Calculated properties

Calculations on a Ru substitutional on Ge (Ru$_\text{Ge}$) in α-PbO2-type germanium oxide (1-in-8 replacement) with LDA (remark: doubtful) yield a theoretical maximum bandgap in the neighbourhood of the Fermi energy of 0.610 eV. In the lab, undoped GeO2 (rutile, P42/mnm) shows a band gap of 4.68 eV.

Calculations on neutral Sn on the Se site (Sn$_\text{Se}$) in K$_2$SnSeTe in P$\bar{1}$, No. 2 (cell size N$_{atoms}$ = 30) with r²SCAN+rVV10 yield a theoretical maximum bandgap in the neighbourhood of the Fermi energy of 0.502 eV and a theoretical energy separation between the highest filled and lowest empty states of 0.502 eV.

Calculations on an O substitutional on P (O$_\text{P}$) in In$_5$P$_2$AsSb$_2$ in Cm, No. 8 (1-in-6 replacement) with HSE06 yield a theoretical maximum bandgap in the neighbourhood of the Fermi energy of 0.290 eV and a theoretical energy separation between the highest filled and lowest empty states of 0.000 eV.

Calculations on a Se substitutional on Mg (Se$_\text{Mg}$) in B8 magnesium telluride (1-in-24 replacement) with optB88-vdW yield a theoretical maximum bandgap in the neighbourhood of the Fermi energy of 0.603 eV and a theoretical energy separation between the highest filled and lowest empty states of 0.603 eV. In the lab, undoped MgTe (phase not stated) shows a band gap of 3.6 eV.